Computed values

r²SCAN+rVV10 run on amorphous phase of Ta3N5, reaction Ta-N + NH3 → Ta-NH2 + H-N of one molecule with one Ta-N bond, product, typical 2.04 Å bond, attacked Ta [6 N], leaving N [4 Ta, 99°, 112° and 127° to the bond] (remark: a learned potential made the glass; other bonds change too; the attacked bond doesn't fully break) finished: separation between the Ta under attack and the departing N = 2.13 Å, internuclear distance r between the attacked tantalum and the nitrogen of the attacking molecule = 2.22 Å, distance of the transferred hydrogen atom from the molecule's nitrogen atom = 3.31 Å, distance between the leaving-group nitrogen and the transferring hydrogen = 1.05 Å